When cubic CoSi(100) on hexagonal Sr(0001) is calculated with r²SCAN+rVV10, the work of interfacial separation is 2.13 J/m^2, the minimum distance across the interface d_min is 2.82 Å and the contact potential is 1.82 eV.

When ErZn12 on Cd2SeTe(110) is calculated with DFT (r2SCAN), the areal energy density of the interface is 0.39 J/m^2.

When Se in place of Si at the interface of C49-TiSi2(021) on Si(110) (1.19×10¹⁴ per cm²) is calculated with hybrid DFT (HSE06) (remark: another sort of site lies lower; an idealized interface; the same calculation in r2SCAN failed its lab check), the Schottky barrier height for electrons, φBn is 0.28 eV and the p-type Schottky barrier height is 0.87 eV.

When the Ag(001)–PbF2(111) interface is calculated with r²SCAN+rVV10 (remark: this method failed a lab check: a work of adhesion's change between two substrates), the work of separation (WoS) is 0.59 J/m^2, the interfacial work of adhesion (bounded above by 2γ of the metal) is 0.59 J/m^2 and the contact angle is 123 deg.

When cubic Lu2O3(110) on cubic Ta(110) is calculated with r²SCAN+rVV10 (remark: this method missed its lab check), the out-of-plane high-frequency dielectric constant of the film is 3.93.

When I4/mmm NbPd3(101) on Cmcm CaPtO3(010) is calculated with r²SCAN+rVV10 (remark: this method failed a lab check: work of separation), the work of interfacial separation is 5.72 J/m^2.

When the V2AlC/ZnO(000-1) interface is calculated with DFT (r2SCAN), the areal energy density of the interface is -3.53 J/m^2.

We ran DFT (r2SCAN) on GaN covered by B0.9Pr0.1O1.5 (remark: a learned potential made the glass) and found that its mass density of the insulator is 2.251 g/cm^3 and its insulator's high-frequency relative permittivity ε∞ is 2.210.

We ran HSE06 + SOC on the Zn0.6875Mg0.3125Se0.8125Te0.1875/Hg0.125Mg0.875S0.5625Se0.4375 heterojunction, strained to InP (001) and found that its CBO (Hg0.125Mg0.875S0.5625Se0.4375 relative to Zn0.6875Mg0.3125Se0.8125Te0.1875) is -0.092 eV, its VBO (Zn0.6875Mg0.3125Se0.8125Te0.1875 relative to Hg0.125Mg0.875S0.5625Se0.4375) is 0.856 eV, its theoretical band gap of Zn0.6875Mg0.3125Se0.8125Te0.1875 is 2.193 eV and its theoretical band gap of Hg0.125Mg0.875S0.5625Se0.4375 is 2.957 eV.

When the Au(111)–RhSi(110) interface is calculated with r²SCAN+rVV10, the equilibrium interface separation deq is 1.75 Å.

When ZrPt3 on AlN(000-1) is calculated with DFT (r2SCAN), the areal energy density of the interface is 1.86 J/m^2.

When cubic PtAl(100) on top of orthorhombic GeS(001) is calculated with r²SCAN+rVV10 with HSE06 band edges (remark: this method failed a lab check: a barrier's change between two metals on one substrate), the barrier height ΦBn is 1.34 eV and the barrier height ΦBp is 0.35 eV.

We ran r²SCAN+rVV10 on tetragonal CoPt(101) on orthorhombic Co2Si(001) and found that its minimum distance across the interface d_min is 2.28 Å.

When a crystalline V3Mo gate electrode on ZrO2, interfacial oxygen 4.5 nm⁻² is calculated with DFT (r2SCAN) (remark: a learned potential made the glass), the metal work function after separation from the dielectric is 5.132 eV and the unrelaxed work of separation is 3.576 J/m^2.

When cubic Ni(110) on top of monoclinic La2SiO5(100) is calculated with r²SCAN+rVV10 with HSE06 band edges (remark: this method failed a lab check: a barrier's change between two metals on one substrate), the barrier height ΦBn is 2.61 eV and the barrier height ΦBp is 3.63 eV.

We ran DFT (r2SCAN) on the CoSi2/AlGaN2(000-1) interface and found that its areal energy density of the interface is 1.27 J/m^2.

When Si covered by Zr0.6Tm0.4O1.54N0.17 is calculated with DFT (r2SCAN) (remark: a learned potential made the glass; this method failed its lab check), the mass density of the insulator is 6.700 g/cm^3 and the insulator's high-frequency relative permittivity ε∞ is 4.433.

When cubic Pt(110) on top of cubic SiGe(110) is calculated with r²SCAN+rVV10 with HSE06 band edges (remark: this method failed a lab check: a barrier's change between two metals on one substrate), the barrier height ΦBn is 1.01 eV and the barrier height ΦBp is -0.01 eV.

When the hexagonal MoSe2(0001)/rhombohedral Ba3P2O8(0001) heterojunction is calculated with r²SCAN+rVV10 with HSE06 band edges, the VBO (MoSe2 relative to Ba3P2O8) is 0.40 eV and the CBO (MoSe2 relative to Ba3P2O8) is -5.25 eV.

We ran r²SCAN+rVV10 on I4/mmm ZrH2(101) on I-42d CuGaSe2(101) and found that its minimum distance across the interface d_min is 2.40 Å and its interface dipole potential is -1.02 eV.

We ran r²SCAN+rVV10 with HSE06 band edges on tetragonal La2BiO2(101) on top of cubic GaP(100) (remark: this method failed a lab check: a barrier's change between two metals on one substrate) and found that its barrier height ΦBn is 1.86 eV and its barrier height ΦBp is 0.35 eV.

We ran r²SCAN+rVV10 with HSE06 band edges on the SnS/PtS2 vdW heterojunction (remark: this method failed a lab check: barrier for holes) and found that its VBO (PtS2 relative to SnS) is -1.418 eV.

When Hf2Ga3 on GaN(10-10) is calculated with r²SCAN with HSE06 band edges (remark: this method failed its lab check), the barrier height ΦBn is 0.72 eV and the barrier height ΦBp is 2.43 eV.

When the cubic ZnGa2O4(110)/cubic Mg3P2(110) heterojunction is calculated with r²SCAN+rVV10 with HSE06 band edges, the VBO (ZnGa2O4 relative to Mg3P2) is -1.78 eV and the CBO (ZnGa2O4 relative to Mg3P2) is 0.41 eV.